When near-interface N_O in an a-Al2O3/a-InGa3Zn2O8 stack (at a depth of 1.2 Å in amorphous Al2O3 from interface 1, with 2 Al and 1 Ga nearest neighbors) is calculated with r2SCAN (remark: one site in one model; the glass itself may hold the carrier; the same calculation in HSE06 missed its lab check), the (0/-1) charge transition level above the a-InGa3Zn2O8 VBM is 1.14 eV.